{"formula": "Mg2Cd2Zn3Se7", "sg": "R3m", "xc": "SevenNet-0+D3(BJ) (machine-learned potential)", "formation energy [eV atom⁻¹]": -0.79}
{"formula": "NaCoS₂O₈", "sg": "Pnnm", "xc": "PBE+U", "formation energy [eV atom⁻¹]": -1.82}
{"formula": "Bi₂CoNiO₆ (bismuth cobalt nickel oxide)", "sg": "P4mm", "xc": "DFT-PBE", "remark": "doubtful: it includes the strain energy of another functional's geometry", "formation energy [eV atom⁻¹]": -1.03}
{"formula": "NaSi (sodium silicide)", "sg": "C2/c", "xc": "DFT-PBEsol", "formation energy [eV atom⁻¹]": -0.01}
{"formula": "HfN (hafnium nitride)", "sg": "P6₃mc", "xc": "MS2", "formation energy [eV atom⁻¹]": -1.33, "experiment": "HfN (B1, Fm-3m): formation enthalpy -88.2 kcal/mol, or -1.91 eV/atom (298 K)"}
{"formula": "SnGe2Se3", "sg": "I4/mmm", "xc": "DFT-PBEsol", "formation energy [eV atom⁻¹]": -0.29}
{"formula": "HfVB2", "sg": "Pmn21", "xc": "DFT-r2SCAN", "formation energy [eV atom⁻¹]": -0.76}
{"formula": "Co₆TiSiGe₅", "sg": "P6mm", "xc": "DFT-PBEsol", "formation energy [eV atom⁻¹]": -0.41}
{"formula": "intermetallic Sm₈NiZn₃", "sg": "P6₃mc", "xc": "DFT-PBE", "formation energy [eV atom⁻¹]": -0.22}
{"formula": "Al₂NP", "sg": "P3m1", "xc": "MACE-MPA-0+D3(BJ) (machine-learned potential)", "formation energy [eV atom⁻¹]": -0.81}
{"formula": "TiNbNi2Si4", "sg": "P2/m", "xc": "DFT-PBE", "formation energy [eV atom⁻¹]": -0.45}
{"formula": "Mg₃Sb₂P₄", "sg": "P-43m", "xc": "MACE-MPA-0 (machine-learned potential)", "formation energy [eV atom⁻¹]": -0.15}
{"formula": "NaLiS₂ (sodium lithium sulfide)", "sg": "P3m1", "case": "P3m1 order with 75% unlike pairs", "xc": "MS2", "remark": "doubtful: it includes the strain energy of another functional's geometry", "formation energy [eV atom⁻¹]": -0.99}
{"formula": "LaYO3", "sg": "P3m1", "xc": "LAK", "remark": "doubtful: it includes the strain energy of another functional's geometry", "formation energy [eV atom⁻¹]": -3.79}
{"formula": "intermetallic TiMoAl₆", "sg": "C2/m", "xc": "optB88-vdW", "formation energy [eV atom⁻¹]": -0.37}
{"formula": "Nb2IrCo5", "sg": "Amm2", "xc": "MACE-MPA-0 (machine-learned potential)", "formation energy [eV atom⁻¹]": -0.22}
{"formula": "In₂AsSb", "sg": "P-4m2", "xc": "DFT-PBEsol", "formation energy [eV atom⁻¹]": 0.02}
{"formula": "RbI (rubidium iodide)", "case": "isolated sheet", "xc": "DFT (LDA)", "formation energy [eV atom⁻¹]": -1.80}
{"formula": "intermetallic CoRhAl₂", "sg": "P4/mmm", "xc": "DFT-PBE", "formation energy [eV atom⁻¹]": -0.83}
{"formula": "PbSnZr2O6", "sg": "P4/mmm", "xc": "DFT-PBEsol", "formation energy [eV atom⁻¹]": -2.47}
{"formula": "CuAsC₂O₆", "sg": "R-3", "xc": "DFT-PBEsol", "formation energy [eV atom⁻¹]": -1.05}
{"formula": "Zn₄SnSiO₈", "sg": "I-4", "xc": "DFT-PBE", "remark": "doubtful: it includes the strain energy of another functional's geometry", "formation energy [eV atom⁻¹]": -1.62}
{"formula": "Cu₂GaAlO₄ (copper gallium aluminum oxide)", "sg": "C2/m", "xc": "DFT-PBE", "formation energy [eV atom⁻¹]": -1.69}
{"formula": "PbCdCl4", "sg": "P2/m", "xc": "rev-vdW-DF2", "formation energy [eV atom⁻¹]": -1.23}